Simulation summary

r2SCAN and r2SCAN+rVV10 run on BaSrMgAs2 (No. 36) finished: static dielectric constant = 15
r2SCAN run on NbSbO4 (No. 33) finished: static dielectric constant = 65
r2SCAN run on V2O5 (No. 55) finished: static dielectric constant = 46 [expt.: V2O5 (Pmmn): static permittivity = 13.84]
r2SCAN run on Na3RhCl6 (No. 163) finished: static dielectric constant = 5
r2SCAN and r2SCAN+rVV10 run on K2CuVSe4 (Fddd) finished: static dielectric constant = 9
r2SCAN run on NaBS2 (No. 167) finished: static dielectric constant = 9
r2SCAN run on Na5CuO2S (No. 123) finished: static dielectric constant = 8
r2SCAN and r2SCAN+rVV10 run on Mg2HgZnSe4 (No. 121) finished: static dielectric constant = 10